First-principles data

trigonal Eu₂In₆Cd in P-3m1 was studied in r2SCAN, where its magnetic moment per atom equals 1.6 μB per atom.
GdInCl6 in C2/c was studied in Hartree-Fock, where its magnetic moment per atom equals 0.9 μB per atom.
cubic CoTiF₆ in Fm-3m was studied in HSE06, where its magnetic moment per atom equals 0.4 μB per atom.
Within v2-sregTM, tetragonal FePtGa₂ in P4/mmm (constrained to the FeNiGa₂ lattice) is found to have a magnetic moment per atom of 0.0 μB per atom.
Within LDA, cubic Co₃Ge in Fm-3m is found to have a magnetic moment per atom of 0.9 μB per atom.
cubic Ta₃VMn₄Co₈ in Pm-3m was studied in optB86b-vdW, where its magnetic moment per atom equals 1.4 μB per atom.
Heusler FeCo₂In was studied in WC, where its magnetic moment per atom equals 1.3 μB per atom.
Within WC, rhombohedral Mn₃Sn₂S₂ in R-3m is found to have a magnetic moment per atom of 0.7 μB per atom.